DFT results

β-Si₃N₄ (P6₃/m, hexagonal), Si-site Ti (Ti_Si), in its lowest form at each charge | DD-r2SCAN (remark: the supercell may bias an open shell's anisotropy; not checked against measurements) | dΔE_f/dε for (001) in-plane biaxial strain (positive in tension), q = -2, ε_F = 0 at the VBM: -239 meV/% | strain sensitivity of the defect formation energy under [100] uniaxial tensile stress, signed minimum over orientations (q = -2, Fermi level at VBM): -171 meV/% | max ∂E_form/∂ε for [100] uniaxial stress, tension positive, maximum taken over orientations, charge state q = -2, ε_F = VBM: -3 meV/%
cyclo[CH(SiH)CHCHCHCH]* on Ni/Si-terminated NiSi(111) | rev-vdW-DF2 | nearest-neighbour Si_ads–Ni_surf distance: 2.28 Å | shortest Si(adsorbate)–Si(surface) bond length: 2.38 Å | nearest-neighbour C_ads–Ni_surf distance: 2.08 Å | nearest-neighbour C_ads–Si_surf distance: 1.92 Å | length of the Si–H bond in the adsorbed state: 1.50 Å | length of the Si–C bond in the adsorbed state: 1.93 Å
reaction 2 RuH2(PF3)4(g) + 3/2 Si2H6(g) → Ru2Si3(s) + 8 PF3(g) + 13/2 H2(g) | optB88-vdW//rev-vdW-DF2 (remark: this method missed its lab check, putting depositions too far uphill) | ΔE_elec of reaction: 0.90 eV | reaction free energy at 200 °C with each gas at 1 bar: -6.91 eV | reaction free energy at 300 °C with each gas at 1 bar: -8.37 eV | reaction free energy at 400 °C with each gas at 1 bar: -9.82 eV
the reaction Ir(C2H4)2(acac)(g) → Ir(s) + 2 C2H4(g) + 3/2 C2H2(g) + 2 CO(g) + 2 H2(g), acac: acetylacetonate | optB88-vdW//rev-vdW-DF2 (remark: this method missed its lab check, putting depositions too far uphill) | ΔE_elec of reaction: 6.29 eV | reaction free energy at 200 °C with each gas at 1 bar: 0.84 eV | reaction free energy at 300 °C with each gas at 1 bar: -0.13 eV | reaction free energy at 400 °C with each gas at 1 bar: -1.09 eV